Simulation summary

According to MS2, the (10-10) surface of TaV2Nb3N6 (space group P-62m) (13.0 Å film) (remark: doubtful: it includes the strain energy of another functional's geometry) has a surface energy of 3.09 J/m^2.